DFT results

compound & space group & method & remark & formation enthalpy [eV/atom] \\
\hline
ordered Nb₀.₅Ta₀.₅Al₃ & #123 & HSE06 & doubtful: it includes the strain energy of another functional's geometry & -0.46 \\
Li₄Sr₃Ge₂N₆ & #12 & BEEF-vdW & - & -0.61 \\
HfRh₄Zn₂Si & #123 & LDA & - & -0.80 \\
HfRhBi & F-43m & LDA & - & -0.69 \\
BaSn₃Te₄ & #221 & LDA & - & -0.59 \\
LaY3O8 & Cm & PBEsol & - & -2.97 \\
Ti2Pt2Pd2InAl & P-4m2 & PBEsol & - & -0.79 \\
SnPtMo₂S₈ & #187 & LDA & doubtful: it includes the strain energy of another functional's geometry & -0.54 \\
Ta₂W₂Cu & #12 & PET-MAD-S 1.6 (machine-learned potential) & - & 0.18 \\
In4AlN4Sb & R3m & PBEsol & - & 0.03 \\
HfZr3Ga4Sb4 & I4mm & PET-MAD-S 1.6 (machine-learned potential) & - & -0.51 \\
CdHg2Mg2Te5 & R3m & PBEsol & - & -0.46 \\